Computed values

compound  space group  case  functional  remark  result
Mg14MnGa  P-6m2, no. 187  Mn_Mg^{0} (next to 12 Mg), 48-atom cell  r2SCAN  -  mean density of states in a window of roughly ±0.4 eV centred on EF 0.403 states/eV per atom; spin polarisation in the vicinity of the Fermi level -21.76 %; total spin moment per cell 16.16 μ_B; maximum local spin moment 4.392 μ_B
Mg6ZnAl  C2/m, no. 12  Zn_i^{0}, 32-atom cell  HSE06  -  mean density of states in a window of roughly ±0.4 eV centred on EF 0.309 states/eV per atom
La2Zn6Ge3  P-62m, no. 189  Ga_Zn (7-fold site), 1 in 18  r2SCAN  -  mean density of states in a window of roughly ±0.4 eV centred on EF 0.218 states/eV per atom
CrIr5  Cmmm  Mo substituting for Cr, 1 in 6  HSE06  -  mean density of states in a window of roughly ±0.4 eV centred on EF 0.600 states/eV per atom; spin polarisation in the vicinity of the Fermi level 20.96 %; total spin moment per cell 6.832 μ_B; maximum local spin moment 3.013 μ_B
Ag4Zn3  P6/mmm  Au substituting for Ag (14-fold site), 25% Au  LDA  doubtful: the cells may differ in a second way, such as a distortion that only some of them made, so their differences needn't come from the stated change  mean density of states in a window of roughly ±0.4 eV centred on EF 0.308 states/eV per atom
La8AuZn2  C2/m, no. 12  -  r2SCAN+D3(BJ)  -  mean density of states in a window of roughly ±0.4 eV centred on EF 1.014 states/eV per atom
HfZrSe3Te  P-3m1, no. 164  Br_Se (site 1 of 3), 1 in 18  r2SCAN+D3(BJ)  -  mean density of states in a window of roughly ±0.4 eV centred on EF 0.266 states/eV per atom
Fe2CoNi5  Pbam, no. 55  Co_Ni^{0} (site 3 of 3), 32-atom cell  PBEsol  -  mean density of states in a window of roughly ±0.4 eV centred on EF 0.813 states/eV per atom; spin polarisation in the vicinity of the Fermi level -48.86 %; total spin moment per cell 41.56 μ_B; maximum local spin moment 2.788 μ_B